{"formula": "UW3N8", "sg": "Pm-3m", "xc": "TM", "remark": "doubtful: the cell and its end members may not have kept one structure", "energy of mixing ΔE_mix (reference states: UN2 and WN2, both in space group Fm-3m) [meV/atom]": 44.10}